Calculated properties

HSE06 predicts that Ag3TaSe2S2 [Pmn2_1, No. 31] has a calculated direct band gap of 2.41 eV. In experiments on BeSe (sphalerite, F-43m), the density is 4.315 g/cm³. In experiments on BeSe (zincblende, F-43m), the smallest direct gap is 5.5 eV (direct gap at zone centre). HSE06 predicts that beryllium selenide (BeSe) [P6_3mc, No. 186] has a calculated direct band gap of 5.10 eV, a density ρ of 4.28 g/cm^3 and an E_hull (compound itself excluded from the hull) of -936 meV/atom. HSE06 gives Zr2Nb2MoN6 [Cmcm, No. 63] a calculated direct band gap of 0.46 eV. HSEsol predicts that ordered Rb0.5Na0.5AlTe2 [P4/mcc, No. 124] has a calculated direct band gap of 2.28 eV, a density ρ of 4.58 g/cm^3 and an E_hull (compound itself excluded from the hull) of 13 meV/atom.